Calculated properties

Task: estimate the DFT-LDA result for a (100) slab of Ge$_4$S$_3$Se$_5$ (space group No. 5) (15.3 Å film).
Answer: electron affinity 4.5 eV